crystal; symmetry; theory; remark; result
AgHg2LuSe2S2; Cm; DFT-r2SCAN; doubtful; directionally averaged hole effective mass (harmonic mean) 0.964 m₀
SrMg2P2; I4/mmm; SOGGA11; -; "directionally averaged hole effective mass (harmonic mean) 0.497 m₀; elastic stiffness coefficient c11 106.4 GPa; elastic stiffness coefficient c12 6.13 GPa; elastic stiffness coefficient c13 17.04 GPa; elastic stiffness coefficient c33 72.86 GPa"
La2S2Se; Immm; DFT-r2SCAN; -; "directionally averaged hole effective mass (harmonic mean) 0.686 m₀; GH 16.30 GPa; Young's modulus (Voigt–Reuss–Hill average) 44.08 GPa; ν (Hill average) 0.352; longitudinal wave velocity of the polycrystalline aggregate 4.125 km/s"
CsLiTe; P-6m2; TASK; doubtful; directionally averaged hole effective mass (harmonic mean) 1.028 m₀